Simulation summary

crystal & space group & case & functional & dopant formation energy ΔEf at EF = E_VBM + Eg/2 [eV] \\
\hline
rhombohedral ZnGaAsS & R3m & Li-for-Zn substitution & the study of a defect (r²SCAN, against HSE06's band edges) & -0.19 \\